Calculated properties

## tetragonal AlGaAg₂O₄ (No. 82)
r²SCAN results
remark: signs depend on the cell's orientation
electrooptic constant r63: 9.59 pm/V
electrooptic constant r41: 5.67 pm/V
electrooptic constant r13: 0.59 pm/V
electrooptic constant r51: 0.57 pm/V

## elpasolite (dipotassium sodium hexafluoroaluminate)
r²SCAN results
rms vibrational amplitude of potassium along a single axis at T = 0 K: 0.060 Å
rms vibrational amplitude of sodium along a single axis at T = 0 K: 0.058 Å
rms vibrational amplitude of aluminum along a single axis at T = 0 K: 0.045 Å
rms vibrational amplitude of fluorine along a single axis at T = 0 K: 0.067 Å

## Ca2BiAlO6 (P21/c), at 300 K
r²SCAN results
Λ_median of heat-carrying phonons: 34 nm
v_median of heat-carrying phonons: 3.4 km s⁻¹
median lifetime of heat-carrying phonons: 7.6 ps

## gamma-tristrontium tungstate, n-type conduction
HSE results
thermopower S with 1e+18 carriers/cm³ at 600 K: -687 uV/K
thermopower S with 1e+19 carriers/cm³ at 600 K: -488 uV/K
thermopower S with 1e+20 carriers/cm³ at 600 K: -292 uV/K
thermopower S with 1e+21 carriers/cm³ at 600 K: -99 uV/K

## monoclinic LuP₃O₉ (lutetium metaphosphate) (No. 9)
r²SCAN results
P_sp: 1.6 μC/cm²
switching energy barrier ΔE (upper limit): 6.6 meV/atom
polar double-well depth (upper bound): 6.6 meV/atom
upper limit of the intrinsic coercive field: 71.1 MV/cm
excess energy of the non-polar reference phase over the polar crystal: 6.6 meV/atom

## MgCd3Te4 (Amm2)
r2SCAN+rVV10 results
remark: without LO-TO splitting
top zone-centre optical mode: 255 cm-1

## rhombohedral ordered In₀.₅Al₀.₅As (No. 160), holes
HSE06 + spin-orbit coupling results
(PF/τ)_max (300 K, abs(S) ≥ 100 μV/K): 4.5 ×10¹⁰ W/(m K² s)
(PF/τ)_max (600 K, abs(S) ≥ 100 μV/K): 20 ×10¹⁰ W/(m K² s)

## monoclinic Ba₂Sb₂O₅ (No. 14)
r²SCAN results
remark: without LO-TO splitting
top zone-centre optical mode: 657 cm-1

## rhombohedral ordered In₀.₅Al₀.₅Sb (No. 160)
r2SCAN+rVV10 results
rms vibrational amplitude of indium along a single axis at T = 298 K: 0.122 Å
rms vibrational amplitude of aluminum along a single axis at T = 298 K: 0.111 Å
rms vibrational amplitude of antimony along a single axis at T = 298 K: 0.108 Å

## huntite-type neodymium ferroborate, T = 300 K
r2SCAN+U results
cubic force at classical thermal amplitudes (% of harmonic): 13
four-phonon share of heat-carrying phonon scattering in per cent: 16
Wigner coherence term as a percentage of total κ_L: 15

## tetragonal LiY(BH₄)₄ (lithium yttrium borohydride) (No. 111), n-type conduction
r2SCAN + spin-orbit coupling results
thermopower S with 1e+18 carriers/cm³ at 900 K: -780 uV/K
thermopower S with 1e+19 carriers/cm³ at 900 K: -582 uV/K
thermopower S with 1e+20 carriers/cm³ at 900 K: -384 uV/K
thermopower S with 1e+21 carriers/cm³ at 900 K: -188 uV/K

## monoclinic NbCoO₄ (No. 12)
r2SCAN+U results
per cent change in a-axis length for a unit-cell volume change of 1 per cent: 0.36
percentage b-axis strain at 1% volumetric strain: 0.32
percent change in lattice parameter c per 1% change in volume: 0.33